Computed values

Task: estimate the PET-MAD-S 1.6 (machine-learned potential) result for V10Mo intermetallic [C2/m].
Answer: enthalpy of formation -0.04 eV atom⁻¹

Task: estimate the HISS result for Br substituting for S (site 2 of 2) in TaS2 [R-3m] (1 in 16).
Answer: DOS near EF (about ±0.4 eV) 0.370 states/eV per atom

Task: estimate the r²SCAN+D3(BJ) result for the (010) surface of Sc3As2 [Pnma] (5.8 Å film).
Answer: computed electronic band gap 0.00 eV

Q: What does r2SCAN give for the (11-20) facet of VWAl intermetallic [P3m1] (8.7 Å thick layer)?
A: The vacuum work function is 4.53 eV.